Calculated properties

crystal; case; method; remark; dissociation energy at 0 K [eV]
the gas-phase dissociation RhCp(vtms) → RhCp + SiMe3(vinyl); vtms: vinyltrimethylsilane; ωB97M-V//ωB97X-D3(BJ); not checked against measurements; 2.11
gas-phase dissociation YCl2(NHtBu) → YCl(NHtBu) + Cl; -; CCSD(T)//ωB97X-D3(BJ); not checked against measurements; 5.38